crystal & space group & functional & permittivity at 633 nm (ε1) & permittivity at 633 nm (ε2) \\
\hline
ordered Ga$_{0.7}$Al$_{0.3}$ & P$\bar{1}$ & r2SCAN meta-GGA & -52 & 34 \\
Ag1 Au6 Sn2 & C2/m & r2SCAN meta-GGA & -18 & 20 \\
Ag1 Ge2 In3 La3 & P$\bar{6}$2m & r2SCAN meta-GGA & 0.75 & 24 \\
NiSc2N2 & I4/mmm & r2SCAN meta-GGA & 2.4 & 6.1 \\